MoO(NH2)Cl2* → MoOCl2* + NH2* on the Mo/N-terminated β-Mo2N(001) surface / rev-vdW-DF2 / r(Mo···N) of the scissile bond in the transition structure: 2.69 Å / ν‡ (magnitude of the imaginary frequency, fixed slab): 192 cm⁻¹ / Bader charge on the adsorbate in the transition state (net): -1.50 e / ZPE correction to the forward barrier: -0.04 eV
the reaction Mo(N(CH3)2)3* → Mo(N(CH3)2)2* + N(CH3)2* on Mo(111) / rev-vdW-DF2 / r(Mo···N) of the scissile bond in the transition structure: 2.74 Å / ν‡ (magnitude of the imaginary frequency, fixed slab): 96 cm⁻¹ / Bader charge on the adsorbate in the transition state (net): -0.82 e / ZPE correction to the forward barrier: -0.03 eV